First-principles data

Nb (Im-3m), in shear on (123) along [-1-11], other stresses relaxed | r2SCAN meta-GGA (remark: the structure may change to another form before the highest stress) | interatomic distance of the Nb-Nb neighbours stretched most by the load at 2.4% strain in shear: 3.310 Å | interatomic distance of the Nb-Nb neighbours stretched most by the load at 3.5% strain in shear: 3.316 Å | interatomic distance of the Nb-Nb neighbours stretched most by the load at 5.2% strain in shear: 3.337 Å | interatomic distance of the Nb-Nb neighbours stretched most by the load at 7% strain in shear: 3.362 Å | interatomic distance of the Nb-Nb neighbours stretched most by the load at 10.5% strain in shear: 3.418 Å | interatomic distance of the Nb-Nb neighbours stretched most by the load at 14% strain in shear: 3.479 Å